Formula	Symmetry	Functional	Remark	Result	observed
RbCdFeBr5	C2/c	r2SCAN+U+rVV10	-	average volume of rubidium atoms by Bader partitioning 28.7 Å^3; average volume of cadmium atoms by Bader partitioning 17.4 Å^3; average volume of iron atoms by Bader partitioning 14.8 Å^3; average volume of bromine atoms by Bader partitioning 39.3 Å^3	-
TlAuBr2Cl2	C2/c	r2SCAN+rVV10	-	average volume of thallium atoms by Bader partitioning 30.7 Å^3; average volume of gold atoms by Bader partitioning 21.1 Å^3; average volume of bromine atoms by Bader partitioning 32.3 Å^3; average volume of chlorine atoms by Bader partitioning 27.6 Å^3	-
MnCu6Al	P-6m2	DFT-r2SCAN	-	largest on-site spin moment (sphere-integrated) 3.94 μB	-
La2BeGa2O7	P-421m, no. 113	DFT-r2SCAN	-	density of states effective mass for electrons 0.51 m_e; effective density of states for electrons at room temperature 9.1e+18 per cm³; spacing of the two lowest CBs 0.65 eV; valence-band hole effective mass 6.1 m_e; valence band DOS mass 11 m_e; valence-band effective DOS at room temperature 9e+20 per cm³	-
C7H6O4S	P21/c, no. 14	r2SCAN+rVV10	-	S 3p orbital occupancy per atom 3.7; barycentre of the filled part of the S 3p band referenced to the valence band edge Ev -2.97 eV	-
Na4Bi3VSe8	R-3m, no. 166	r2SCAN+rVV10	-	average partial charge on sodium by Bader partitioning 0.85 e; average partial charge on bismuth by Bader partitioning 1.18 e; average partial charge on vanadium by Bader partitioning 1.41 e; average partial charge on selenium by Bader partitioning -1.05 e	-
CaYIrAg	P4mm	DFT-r2SCAN	-	Y 4d orbital occupancy per atom 2.2; centroid of the occupied Y 4d PDOS (EF = 0) -2.53 eV; Ir 5d orbital occupancy per atom 8.3; centroid of the occupied Ir 5d PDOS (EF = 0) -2.38 eV; Ag 4d orbital occupancy per atom 9.8; centroid of the occupied Ag 4d PDOS (EF = 0) -5.20 eV	-
Pt6InGe	P4/mmm, no. 123	DFT-r2SCAN	-	R at λ = 450 nm 62 %; R at λ = 550 nm 62 %; R at λ = 633 nm 60 %; R at λ = 650 nm 61 %	-
NiCu3	C2/m, no. 12	DFT-r2SCAN	-	elastic modulus c11 311 GPa; elastic modulus c12 108 GPa; elastic modulus c13 122 GPa; elastic modulus c22 279 GPa; elastic modulus c23 153 GPa; elastic modulus c33 266 GPa	-
CsCl-type ZrOs	-	DFT-r2SCAN	-	average partial charge on zirconium by Bader partitioning 1.68 e; average partial charge on osmium by Bader partitioning -1.68 e	-
YScAl2	Fm-3m	DFT-r2SCAN	-	DOS at EF 0.32 per eV per atom	-
carlfriesite (CaTe3O8)	-	DFT-r2SCAN	-	bulk modulus K 66 GPa	-
CaMgCuAl	C2/m, no. 12	DFT-r2SCAN	-	unscreened plasma frequency 4.78 eV; root-mean-square Fermi velocity 5.64 ×10⁵ m/s; bulk resistivity × electron mean free path 12.9 ×10⁻¹⁶ Ω m²; minimum plasma frequency 3.86 eV; maximum plasma frequency 5.81 eV; resistivity–mean free path product along the best axis 9.06 ×10⁻¹⁶ Ω m²	-
Ni3Pt4Ga	I4/mmm, no. 139	DFT-r2SCAN	-	net magnetization 0.42 μB/atom	-
Y3Zr2NbN6	C2/m, no. 12	DFT-r2SCAN	-	Im ε_inter at ħω = 3 eV 2.4; Im ε_inter at ħω = 5 eV 4.1	-
CrHfF6	I4/mmm, no. 139	r2SCAN+U	-	magnitude of the Cr spin magnetic moment with spin-orbit coupling 3.17 μB	-
Mg2Ni2Ga3	C2/m, no. 12	DFT-r2SCAN	-	rigidity modulus 53.5 GPa; Young's modulus E 135 GPa; ν 0.26; crystal density 5.85 g/cm^3; incompressibility K 92.1 GPa; universal elastic anisotropy index 0.84	-
Na3La2YS6	C2/m, no. 12	DFT-r2SCAN	-	average partial charge on sodium by Bader partitioning 0.87 e; average partial charge on lanthanum by Bader partitioning 1.91 e; average partial charge on yttrium by Bader partitioning 2.04 e; average partial charge on sulfur by Bader partitioning -1.41 e	-
cubic AlAs	-	DFT-r2SCAN	-	bulk modulus K 76 GPa	bulk modulus = 77 GPa (zincblende)
La3RuBr3	I4132, no. 214	r2SCAN+rVV10	-	distance between the nearest lanthanum and ruthenium atoms 2.84 Å; distance between the nearest lanthanum and bromine atoms 3.15 Å	-
SrTbAl3O7	Cmm2, no. 35	DFT-r2SCAN	-	Tb 5d orbital occupancy per atom 1.1; barycentre of the filled part of the Tb 5d band referenced to the valence band edge Ev -2.20 eV; Al 3p orbital occupancy per atom 0.7; barycentre of the filled part of the Al 3p band referenced to the valence band edge Ev -2.89 eV; O 2p orbital occupancy per atom 5.2; barycentre of the filled part of the O 2p band referenced to the valence band edge Ev -1.83 eV	-
Ti4MoFe3	P4/mmm, no. 123	DFT-r2SCAN	-	colour parameter L* 82; a* (CIELAB colour) 2; b* 2; C* value in CIELAB color space 2	-
NH4Sb4F13	I-4	DFT-r2SCAN	-	conduction-band effective mass parallel to the ab plane 2.3 m_e; me*[001] 1.5 m_e	-
Cs2LiTmBr6	Fm-3m, no. 225	DFT-HSE06	4f levels left out	computed smallest direct gap 5.51 eV	-
SrHfP2	R3m, no. 160	DFT-r2SCAN	-	average volume of strontium atoms by Bader partitioning 19.3 Å^3; average volume of hafnium atoms by Bader partitioning 13.7 Å^3; average volume of phosphorus atoms by Bader partitioning 29.5 Å^3	-
WNi2Rh2	C2/m, no. 12	DFT-r2SCAN	-	average interband ε₂ between 800 and 2500 nm 61	-
LaSc2Ag2Sn2	R-3m, no. 166	DFT-r2SCAN	-	heat of formation -0.55 eV per atom	-
Y6AgIn	I4/mmm, no. 139	DFT-r2SCAN	-	average volume of yttrium atoms by Bader partitioning 25.9 Å^3; average volume of silver atoms by Bader partitioning 33.3 Å^3; average volume of indium atoms by Bader partitioning 38.7 Å^3	-
EuAmZrVO6	Cm, no. 8	r2SCAN+U	-	Eu-5d N(EF) per eV per Eu atom 0.047; Eu-4f N(EF) per eV per Eu atom 4.32; Am-6d N(EF) per eV per Am atom 0.097; Am-5f N(EF) per eV per Am atom 3.11; Zr-4d N(EF) per eV per Zr atom 0.034; V-3d N(EF) per eV per V atom 0.32	-
Tl2PO3	Pbca, no. 61	DFT-r2SCAN	-	heat of formation -1.64 eV per atom	-
C10H11ClO2	P-1, no. 2	r2SCAN+rVV10	-	Cl-site Vzz 34.7 ×10²¹ V/m²; chlorine electric field gradient (EFG) asymmetry parameter 0.03; magnitude of e²qQ/h at the Cl site 68.5 MHz; frequency of the uppermost Cl NQR line 34.3 MHz	-
LaCuTe2	P-421m	r2SCAN+rVV10	-	average partial charge on lanthanum by Bader partitioning 1.73 e; average partial charge on copper by Bader partitioning 0.26 e; average partial charge on tellurium by Bader partitioning -0.99 e	-